Crystal & Symmetry & System & Method & on-site spring constant k_min of iron in the most compliant direction [eV/Å²] & on-site IFC of Fe (intermediate axis) [eV/Å²] & Fe self-force constant along the stiffest principal axis [eV/Å²] \\
\hline
4H-silicon carbide & P63mc & Fe at an interstitial site (Fe_{i}), 4H polytype, charge +2 & DFT-HSE06 & 24.0 & 29.2 & 29.2 \\